Simulation summary

## Ge diffusion in bulk Cu
DFT-r2SCAN results
remark: this method missed its lab check
relative stability of substitutional Ge (energy above the lowest-energy Ge state there): 0.00 eV
E(Ge_Cu + V_Cu pair) − E(most stable Ge state there): 0.95 eV

## Ge atom migration along the coincidence-matched Cu(111)/TiN(111) heterointerface with N-terminated TiN, lattices matched 4:3 by surface cells, in-plane rotation 30°, TiN lattice strained to fit by -2.4% and -2.4%
RPBE results
remark: the same calculation in r2SCAN missed its lab check; an idealized interface
relative stability of substitutional Ge (energy above the lowest-energy Ge state there): 0.04 eV
E(Ge_Cu + V_Cu pair) − E(most stable Ge state there): 0.00 eV